Relaxed structures from a DFT study of the gas-phase oxidative addition Cu(hfac) + CH3OH → CuH(CH3O)(hfac); hfac: hexafluoroacetylacetonate

They can include metastable forms and fragments. Learned potentials proposed many of the starting structures.

A free molecule (6 C, 1 Cu, 6 F, 5 H and 3 O atoms, singlet), relaxed in ωB97X-D3(BJ):
21
pbc="F F F"
Cu -0.747 -1.062 0.495
C -1.979 -2.744 2.489
H -1.488 -3.693 2.213
H -2.038 -2.698 3.59
H -3.009 -2.745 2.09
O -1.239 -1.608 2.088
H -1.49 -2.221 0.196
O 0.24 0.514 1.143
C 0.838 1.321 0.401
C 0.933 1.282 -1.005
H 1.491 2.053 -1.528
C 0.317 0.27 -1.733
O -0.371 -0.708 -1.309
C 0.432 0.275 -3.274
F 1.199 1.277 -3.727
F -0.786 0.404 -3.821
F 0.964 -0.879 -3.7
C 1.528 2.477 1.166
F 2.196 3.305 0.347
F 0.609 3.197 1.825
F 2.399 1.983 2.055

The reactants' complex (6 C, 1 Cu, 6 F, 5 H and 3 O atoms, singlet), relaxed in ωB97X-D3(BJ):
21
pbc="F F F"
Cu 0.799 -0.878 -1.234
O 0.063 0.915 -0.393
C -0.401 0.892 0.765
C -0.529 -0.199 1.649
H -0.962 -0.016 2.629
C -0.135 -1.506 1.339
O 0.386 -1.964 0.289
C -0.359 -2.604 2.409
F -1.215 -3.53 1.943
F 0.801 -3.219 2.694
F -0.862 -2.129 3.562
C -0.899 2.278 1.253
F 0.1 3.175 1.196
F -1.89 2.716 0.455
F -1.367 2.269 2.513
C 0.963 1 -3.503
H 0.851 1.656 -2.631
H 1.695 1.425 -4.206
H -0.015 0.88 -3.994
O 1.441 -0.266 -3.005
H 1.536 -0.896 -3.727
